compound & case & functional & remark & result \\
\hline
slab model of the orthorhombic Pca21 Hf$_{0.5}$Zr$_{0.5}$O$_{2}$ (111) surface (free-standing, 5 cation layers) & spontaneous polarization along c, Hf/Zr/Hf/Zr plane sequence, bare slab & r2SCAN+rVV10 & not checked against measurements & interplanar spacing of cation planes 1 and 2, indexed from the surface the polarization points toward 2.950 Å; interplanar spacing of cation planes 2 and 3, indexed from the surface the polarization points toward 2.963 Å; interplanar spacing of cation planes 3 and 4, indexed from the surface the polarization points toward 2.960 Å; interplanar spacing of cation planes 4 and 5, indexed from the surface the polarization points toward 2.950 Å \\
a free-standing (-111) film of 5 cation layers cut from monoclinic (P21/c) HfO2 & in-plane lattice relaxed, with areas as cut, bare & r2SCAN+rVV10 & not checked against measurements & d_1,2 (cation layers numbered from the surface, mean of both surfaces) 3.168 Å; d_2,3 (cation layers numbered from the surface, mean of both surfaces) 3.159 Å \\
substrate-free ZrO$_{2}$ film 5 cation layers thick, cut parallel to the (111) plane of the cubic Fm-3m crystal & 2 H$_{2}$O adsorbed on each surface per 45 Å² cell & r2SCAN+rVV10 & not checked against measurements; the film left that phase as it relaxed, and what it became depends on the search; sensitive to the arrangement of H & vertical distance from cation layer 1 to cation layer 2, counted from the face where the vacuum level is higher 3.103 Å; vertical distance from cation layer 2 to cation layer 3, counted from the face where the vacuum level is higher 3.033 Å; vertical distance from cation layer 3 to cation layer 4, counted from the face where the vacuum level is higher 3.016 Å; vertical distance from cation layer 4 to cation layer 5, counted from the face where the vacuum level is higher 3.034 Å \\